Calculated properties

HgI2-type zinc dichloride, antimony substitutional on zinc, 1/8 substitution | PBE+D3 | total magnetization of the cell 1 μB | largest single-site spin moment (m_max) 0.710 μB
In3P2Sb (P3m1), (11-20) surface, 6.6 Å film | PBE | average nearest-neighbor distance 2.616 angstrom | film thickness (nucleus to nucleus) 5.338 angstrom | shortest interatomic distance d_min 2.543 angstrom
MoPBr (P63mc) | LDA (remark: doubtful: it includes the strain energy of another functional's geometry) | formation energy per atom -0.4 eV atom⁻¹
GaAlN2 (P3m1), (11-20) slab, 6.3-Å-thick slab | PBE | EA 3.7 eV
diamond-cubic germanium, (111) slab, film thickness: 13.1 Å, termination: H | PBE+D3(BJ) | EA 4.0 eV
InGaSe2 (R3m) | PET-OMat-S+D3(BJ) (machine-learned potential) | bulk modulus B 30 GPa
ZrWN2O2 (C2/m) | BLYP (remark: doubtful) | reciprocal of the direction-averaged inverse hole effective mass 2.201 m_0
hexagonal WSi2 (P6422), (0001) surface, 11.1 Å film | PBEsol (remark: doubtful: it includes the strain energy of another functional's geometry) | specific surface energy 2.2 J m⁻²
Si3Ge3N8 (C2) | r2SCAN | conduction-band effective mass 0.37 m_0
molybdenum mononitride (MoN) (P6_3/mmc), neutral molybdenum monovacancy (site 1 of 2), -0.8% biaxial strain in the (0001) plane, 32-atom supercell | optB88-vdW | density of states within about 0.4 eV of the Fermi energy 0.376 states/eV per atom
rhombohedral indium sesquioxide, (0001) slab, 4.9-Å-thick slab | LAK | EA 4.1 eV; vs observed: In2O3 (Ia-3): electron affinity 4.5 eV
Na2MnCl4 (Pbam) | PBE | theoretical band gap 2.1 eV